Computed values

scalar-relativistic MP2 run on isolated neutral Ne–Sn atom pair, lowest state identified, atoms colliding head-on, vs. initial relative kinetic energy (remark: not checked against measurements) finished: turning-point distance for a collision energy of 1 eV = 2.066 Å, turning-point distance for a collision energy of 3 eV = 1.777 Å, turning-point distance for a collision energy of 10 eV = 1.480 Å, turning-point distance for a collision energy of 30 eV = 1.233 Å, turning-point distance for a collision energy of 100 eV = 0.975 Å, turning-point distance for a collision energy of 300 eV = 0.726 Å
r2SCAN + Boltzmann transport with a constant mean free path run on CaZn5 (space group P6/mmm), cell and coordinates from the r²SCAN meta-GGA (remark: this method missed its lab check) finished: 295 K ordinary Hall coeff. (low field, B along a, − for electrons, + for holes) = 1.72 ×10⁻¹⁰ m³/C, RH (ordinary, B → 0, B ∥ c, T = 295 K, negative if electron-like) = 0.474 ×10⁻¹⁰ m³/C, ordinary ⟨RH⟩ (295 K, B → 0, orientation average) = 1.31 ×10⁻¹⁰ m³/C
r2SCAN run on amorphous phase of InGaZnO4 (270 K/ps quench), O atom (bonded to 1 In, 1 Ga and 2 Zn; 3.06 Å from the defect) at an O vacancy holding one H (charge +1; as H on metal; the missing O was bonded to 1 In and 2 Zn; nearest metals Zn at 1.8 Å, In at 2.2 Å, Zn at 2.3 Å, In at 2.8 Å and Ga at 3.1 Å) (remark: not checked against measurements; a learned potential made the glass; includes a lasting rearrangement of the glass; without the cell's charged background, about 0.2 eV higher per unit of positive charge; with the core hole its sign may differ) finished: initial-state O 1s core-level binding energy shift relative to the O average in the defect-free film = 0.49 eV, initial-state ΔBE(O 1s) vs. the same atom without the defect = 0.15 eV
rev-vdW-DF2//r2SCAN+rVV10 run on AlN(0001) with 75% of the surface Al atoms bearing NH2 and 25% bearing NH3, reaction N-H* + Hf(NMe2)4 → N-Hf(NMe2)3* + HNMe2 (Hf(NMe2)4 = tetrakis(dimethylamido)hafnium), lateral cell area: 1.00 nm² (remark: not checked against measurements; includes a surface proton's move; the gaseous product is hardly bound there; the polar slab has an unscreened field) finished: reaction energy with the products still adsorbed, referenced to the separated reactants = 0.12 eV
HSE06+rVV10 on r2SCAN+rVV10 geometries run on one Mo atom adsorbed on 4% biaxially tensile-strained free-standing monolayer h-BN with a single B vacancy (remark: the same calculation in r2SCAN+rVV10 missed its lab check) finished: adsorption energy at the most stable site, relative to the isolated atom (positive = bound) = 9.73 eV, transition-state energy for penetration relative to the free atom = -8.78 eV, relative energy of the deepest site (zero: adatom on pristine sheet) = -9.48 eV, ΔETS for passing through the sheet (ref. adatom on pristine sheet) = -8.53 eV
r2SCAN+rVV10 run on chlorine-modified α-quartz SiO2(0001), obtained from the bare siloxane-terminated surface by replacing 0.7 O/nm² with 2 Cl apiece, lateral cell area of 1.44 nm² (remark: from a provisional projection) finished: mean ICOHP per Cl–Si bond, added Cl with 1 Si neighbours = -8.45 eV, ⟨ICOBI⟩(Cl–Si), added Cl, CN_Si = 1 = 0.90
harmonic transition-state theory on optB88-vdW//rev-vdW-DF2 run on surface step TiI* + H* → Ti* + HI* over Al-terminated Al3Ti(110) (remark: the same calculation in rev-vdW-DF2 missed its lab check on barriers) finished: log10 of the reverse rate constant in s⁻¹ at 300 °C, per site at unit coverages = 12.3
LDA on rescaled PBEsol geometries run on titanium(III) nitride (space group Fm-3m), [11-2]-oriented open step on the nitrogen-terminated (111) face, from the stepped (153) surface with 4.5 Å wide terraces, unreconstructed steps one layer high, edge termination most favoured by PBEsol at the middle of the chemical potential range, with 3-coordinate N as its most undercoordinated atom, 1 N missing per step period compared with the crystal and its terraces (remark: such dipoles came out smaller than the few measured ones) finished: step-induced dipole moment μ per edge repeat (μ > 0 lowers the work function) = 2.179 D